First-principles data

We ran r²SCAN on one additional Mo atom in a low-density amorphous SiO2 network (charge q = 0, average of all cells) (remark: not checked against measurements; the glass is a bond-switching model; an electronic state is unsure) and found that its migration barrier over 10 Å from the lowest-energy site is 2.03 eV.